DFT results

- gallium aluminum arsenide (GaAl₂As₃) (Imm2, orthorhombic), (1 0 0) face, 4.1 Å thin film: DFT (LDA) electron affinity 3.74 eV
- Hf2ZrSe4STe, sheet: DFT (LDA) electron affinity 5.23 eV
- GaAlB2N4 (P3m1), (11-20) surface, 7.2 Å film: PBE0@PBE electron affinity 2.24 eV
- WMoSe4 (Pmma), sheet, 2 layers: vdW-DF-cx electron affinity 4.03 eV
- Janus SnSSe, nanosheet, number of layers: 1: DFT (LDA) (remark: doubtful) electron affinity 5.58 eV
- wurtzite CdTe, (10-10) face, 4.0 Å thin film: WC electron affinity 3.75 eV [measured: CdTe (zinc blende, F-43m): electron affinity 4.3 eV]
- PbCdSSe (R3m, rhombohedral), (11-20) face, 4.0 Å thin film: DFT-PBEsol electron affinity 3.45 eV
- PbSiC2 (R3m), (11-20) surface, 6.8 Å film: DFT-PBEsol electron affinity 3.60 eV
- ordered ZnS₀.₈Se₀.₂ (Imm2, orthorhombic), (1 0 0) face, 7.7 Å thin film: DFT-r2SCAN electron affinity 3.36 eV
- ZnGeN₂ (R3m, rhombohedral), (11-20) face, 4.8 Å thin film: DFT-HSE06 electron affinity 4.90 eV
- HgCdSTe (R3m, rhombohedral), (11-20) face, 8.9 Å thin film: PBE+D4 electron affinity 4.23 eV
- cadmium mercury zinc sulfide (CdHgZn₂S₄) (P3m1, trigonal), (11-20) face, 9.8 Å thin film: DFT-r2SCAN electron affinity 4.04 eV
- GeBiScTe₄, nanosheet: WC (remark: doubtful) electron affinity 4.82 eV
- ordered GaP₀.₄As₀.₆ (Cm, monoclinic), (0 1 0) face, 7.9 Å thin film: PBEsol+D3 electron affinity 4.14 eV
- barium lanthanum niobium oxide (Ba₂LaNbO₆) (C2/m, monoclinic), (0 1 0) face, 6.1 Å thin film: DFT-PBE electron affinity 2.35 eV
- BN (Fmm2, orthorhombic), nanosheet, thickness of 4 layers: HSE06@PBE electron affinity 1.56 eV [measured: BN (cubic, F-43m): electron affinity -0.3 eV]
- SnGeSe2 (R3m), (11-20) surface, 4.1 Å film: optB88-vdW electron affinity 3.99 eV
- tantalum oxide (Ta₂O₅) (Cmmm, orthorhombic), (0 1 0) face, 19.7 Å thin film: DFT-PBEsol electron affinity 4.78 eV [measured: Ta2O5 (phase not stated): electron affinity 3.2 eV]
- AlGaTeSe, nanosheet: vdW-DF2 (remark: doubtful) electron affinity 3.53 eV
- ordered GeSe₀.₅S₀.₅, nanosheet: DFT-PBE electron affinity 3.36 eV
- rubidium yttrium cadmium arsenide (RbYCdAs₂) (Cmc2₁, orthorhombic), (0 1 0) face, 22.5 Å thin film: PBE+rVV10L electron affinity 3.21 eV
- HfO2 (P42/nmc), (100) surface, 8.8 Å film: HSE06@PBE electron affinity 1.32 eV [measured: HfO2 (phase not stated): electron affinity 2.5 eV]
- AlB₂N₂P (Imm2, orthorhombic), (1 0 0) face, 5.3 Å thin film: PBE+D3 electron affinity 4.10 eV
- Te-I, (0001) face, 6.0 Å thin film: DFT-PBE electron affinity 5.22 eV [measured: Te (P3121): electron affinity 4.6 eV]
- wurtzite AlN, (11-20) face, 6.3 Å thin film: vdW-DF-cx electron affinity 3.08 eV [measured: AlN (wurtzite, P63mc): electron affinity 1.9 eV (298 K)]
- BiSb3Se2Te4, sheet: LAK electron affinity 4.11 eV
- Ga3Te2Se, sheet: DFT (LDA) (remark: doubtful) electron affinity 3.67 eV
- galena (PbS) (Fm-3m), (001) surface, 14.7 Å film: HSE06@PBE electron affinity 3.36 eV [measured: PbS (Fm-3m): electron affinity 4.6 eV (300 K)]
- H2NiO2 (P-3m1), sheet, 3 layers: r2SCAN+rVV10 electron affinity 0.89 eV
- LiAsSe₂ (C2/m, monoclinic), (1 1 0) face, 10.8 Å thin film: DFT-r2SCAN electron affinity 4.57 eV
- NaCl-type AgCl, (0 0 1) face, 16.3 Å thin film: DFT-r2SCAN electron affinity 4.01 eV [measured: AgCl (Fm-3m): electron affinity 3 eV]
- TiGeO₄ (P-42₁m, tetragonal), (0 0 1) face, 17.6 Å thin film: DFT-PBE electron affinity 4.16 eV